Simulation summary

Within SevenNet-0 (machine-learned potential), LiBiHf2O6 in P4/mmm is found to have an energy of formation of -2.59 eV/atom.
Within PET-MAD-S 1.6+D3(BJ) (machine-learned potential), monoclinic BiSbTe3 in No. 8 is found to have an energy of formation of -0.22 eV/atom.
Within MACE-MPA-0 (machine-learned potential), PtHgSb3 in I4mm (remark: doubtful: it includes the strain energy of another functional's geometry) is found to have an energy of formation of 0.13 eV/atom.
tetragonal titanium digermanide in No. 139 was studied in PBEsol (remark: doubtful: it includes the strain energy of another functional's geometry), where its energy of formation equals -0.34 eV/atom.
tetragonal Ti3Nb2Al11 in No. 99 was studied in r2SCAN (remark: doubtful: it includes the strain energy of another functional's geometry), where its energy of formation equals -0.45 eV/atom.
Within LDA, orthorhombic TaVW2S8 in No. 25 (remark: doubtful) is found to have an energy of formation of -1.18 eV/atom.
tetragonal ordered Mg0.2Hg0.8S in No. 119 was studied in PW91 (remark: doubtful: it includes the strain energy of another functional's geometry), where its energy of formation equals -0.38 eV/atom.
trigonal ordered GaTe0.25Se0.25S0.5 in No. 156 was studied in PBE+D3(BJ), where its energy of formation equals -0.53 eV/atom.